compound; space group; theory; electrons per atom (filled shells, Nb 4d); band centre from the valence band top (filled shells, Nb 4d) [eV]; electrons per atom (filled shells, P 3p); band centre from the valence band top (filled shells, P 3p) [eV]; electrons per atom (filled shells, O 2p); band centre from the valence band top (filled shells, O 2p) [eV]
orthorhombic NbO(PO4); Pnma; r2SCAN; 2.5; -4.18; 1.0; -5.35; 4.9; -2.89